First-principles data

cubic CuNi (No. 221) by DFT-PBEsol -> density 9.384 g/cm3, average nearest-neighbor distance 2.413 angstrom, lattice parameter along the a axis 2.786 angstrom, minimum nearest-neighbour distance for Ni 2.413 angstrom
LiPdGa2 (P4/mmm), P4/mmm order with 33% unlike pairs by DFT (r2SCAN) -> density 7.312 g/cm3, average nearest-neighbor distance 2.658 angstrom
rhombohedral Al2Ga3P5 (No. 160) by DFT-PBEsol -> density 3.429 g/cm3, average nearest-neighbor distance 2.358 angstrom, lattice parameter along the a axis 3.854 angstrom, c-axis lattice parameter 47.20 angstrom, mean bond length between the Al site and its 4 nearest neighbours 2.363 angstrom
hexagonal CdO3Zn2 (No. 186) by DFT-PBEsol -> density 6.159 g/cm3, average nearest-neighbor distance 1.990 angstrom, lattice parameter along the a axis 3.315 angstrom, c-axis lattice parameter 16.50 angstrom, mean bond length between the O site and its 4 nearest neighbours 2.046 angstrom